Computed values

At the r²SCAN level, monoclinic Ge5 Si11 (Pm) (+2% isotropic strain within the (010) plane) shows a longest Ge bond length in the first coordination shell of 2.493 Å and a strain perpendicular to the (010) plane of -0.746 %. According to GGA-PBEsol, orthorhombic Ge1 O8 Sn3 (Pmmm) has a longest Ge bond length in the first coordination shell of 1.985 Å.